Task: estimate the r2SCAN result for a neutral Co antisite on the Cr site (CoCr) in CrFeCo₂ in P4/mmm (32-atom cell) (remark: doubtful: the run may have ended in a false, metastable or unconverged electronic or spin state).
Answer: mean density of states in a window of roughly ±0.4 eV centred on EF 1.070 states/eV per atom, spin polarization ratio near the Fermi energy -19.91 %, cell spin magnetic moment 45.12 μB and maximum site-projected spin moment 3.111 μB

Task: estimate the HSE06 result for WInO₄ in P2₁/c.
Answer: mean density of states in a window of roughly ±0.4 eV centred on EF 0.308 states/eV per atom

Task: estimate the r2SCAN+D3(BJ)-ATM result for a neutral Mg antisite on the Pd site (MgPd) (site 3 of 4) in Ca₃MgPd₈ in Cm (36-atom cell).
Answer: mean density of states in a window of roughly ±0.4 eV centred on EF 0.444 states/eV per atom

Q: What does HSE06 give for Ti on the Zr site (TiZr) (8-fold site) in Zr₅GaSn₃ in P6₃/mcm (1 in 20)?
A: The mean density of states in a window of roughly ±0.4 eV centred on EF is 0.505 states/eV per atom.

Task: estimate the HISS result for La₂PdCu₃As₄ in P4̄m2.
Answer: mean density of states in a window of roughly ±0.4 eV centred on EF 0.225 states/eV per atom

Q: What does optB88-vdW give for Bi on the Se site (BiSe) (site 3 of 7) in ordered ZrPtS₀.₅Se₃.₅ in P3m1 (1 in 21)?
A: The mean density of states in a window of roughly ±0.4 eV centred on EF is 0.261 states/eV per atom.

Q: What does r2SCAN+SOC give for La on the Ba site (LaBa) in BaMgAu₂Al₂ in P3̄m1 (1 in 9)?
A: The mean density of states in a window of roughly ±0.4 eV centred on EF is 0.410 states/eV per atom.

Q: What does PBEsol give for FeRh₃Al₂ in P4/mmm?
A: The mean density of states in a window of roughly ±0.4 eV centred on EF is 0.530 states/eV per atom, the spin polarization ratio near the Fermi energy is -54.76 % and the maximum site-projected spin moment is 3.090 μB.

Task: estimate the r2SCAN result for Hg on the Al site (HgAl) in Y₂CoAl in P4/mmm (1 in 8).
Answer: mean density of states in a window of roughly ±0.4 eV centred on EF 0.481 states/eV per atom, spin polarization ratio near the Fermi energy 15.92 %, cell spin magnetic moment 6.781 μB and maximum site-projected spin moment 1.581 μB

Q: What does r2SCAN+SOC give for neutral interstitial Si (Siᵢ) in Ba₃Ga₄Si₂ in C2/m (27-atom cell)?
A: The mean density of states in a window of roughly ±0.4 eV centred on EF is 0.384 states/eV per atom.

Q: What does PBEsol give for La₂Ta₂O₅Se₂ in I4/mmm (remark: doubtful: the average over energy may be far from the value at the Fermi level itself, and can even change the other way)?
A: The mean density of states in a window of roughly ±0.4 eV centred on EF is 0.338 states/eV per atom.

Q: What does HISS give for Pb on the Sc site (PbSc) in CrB-type ScSi (1 in 14)?
A: The mean density of states in a window of roughly ±0.4 eV centred on EF is 0.372 states/eV per atom.

Q: What does r2SCAN give for Sc3RhAu2 in P4/mmm?
A: The mean density of states in a window of roughly ±0.4 eV centred on EF is 0.628 states/eV per atom.

Task: estimate the HSE06 result for Nb₂CoNi₃ in P6₃/mmc.
Answer: mean density of states in a window of roughly ±0.4 eV centred on EF 0.510 states/eV per atom, spin polarization ratio near the Fermi energy -5.05 % and maximum site-projected spin moment 2.006 μB

Q: What does LDA give for a neutral Ti monovacancy (VTi) in ZrTiPd in P4/mmm (54-atom cell)?
A: The mean density of states in a window of roughly ±0.4 eV centred on EF is 0.891 states/eV per atom.

Q: What does r2SCAN give for a neutral Pt monovacancy (VPt) in PtAuBi₆ in C2/m (32-atom cell)?
A: The mean density of states in a window of roughly ±0.4 eV centred on EF is 0.458 states/eV per atom.

Task: estimate the r2SCAN result for a neutral Hf monovacancy (VHf) in Hf₂Fe₂Zn in P4/mbm (30-atom cell).
Answer: mean density of states in a window of roughly ±0.4 eV centred on EF 0.760 states/eV per atom, spin polarization ratio near the Fermi energy -10.78 % and maximum site-projected spin moment 3.155 μB

Q: What does PBEsol give for TiCu₆Al₆ in C2/m?
A: The mean density of states in a window of roughly ±0.4 eV centred on EF is 0.326 states/eV per atom.

Task: estimate the HSE12s result for a neutral N vacancy in Sc8C3N in R-3m (48-atom cell).
Answer: mean density of states in a window of roughly ±0.4 eV centred on EF 0.404 states/eV per atom

Q: What does PBEsol give for Cs2IrCl4IBr in I4mm?
A: The mean density of states in a window of roughly ±0.4 eV centred on EF is 0.729 states/eV per atom, the spin polarization ratio near the Fermi energy is -22.45 %, the maximum site-projected spin moment is 0.519 μB and the energy relative to the composition-weighted average of Cs₂IrCl₄Br₂ and Cs₂IrCl₄I₂ in their I4/mmm forms is 2.849 meV atom⁻¹.

Q: What does r2SCAN give for Zn substituting for Ga (site 1 of 4) in Mg2Ga9Al in P4/mmm (1 in 18)?
A: The mean density of states in a window of roughly ±0.4 eV centred on EF is 0.341 states/eV per atom.

Task: estimate the r2SCAN result for Ru on the Ir site (RuIr) in SrIr₂Ge₂ in I4/mmm (1 in 10).
Answer: mean density of states in a window of roughly ±0.4 eV centred on EF 0.270 states/eV per atom

Task: estimate the HSE06 result for a neutral Y-on-Ag antisite in Y2Pd5Ag in I4/mmm (32-atom cell).
Answer: mean density of states in a window of roughly ±0.4 eV centred on EF 0.233 states/eV per atom

Task: estimate the optB88-vdW result for Ti on the Cr site (TiCr) (site 1 of 3) in W₅Cr₃N₈ in P3m1 (16.7% Ti).
Answer: mean density of states in a window of roughly ±0.4 eV centred on EF 0.517 states/eV per atom, spin polarization ratio near the Fermi energy 17.88 %, cell spin magnetic moment 9.374 μB and maximum site-projected spin moment 1.848 μB